First-principles data

At the r2SCAN level, the (11-20) surface plane of trigonal GaIn2As3 in P3m1 (d_slab = 8.4 Å) shows an E_vac − E_CBM of 3.9 eV.

According to r2SCAN, the (110) surface plane of orthorhombic Ni3Pd in Pmmm (d_slab = 8.3 Å) (remark: doubtful: it includes the strain energy of another functional's geometry) has a surface energy σ of 1.8 J m⁻².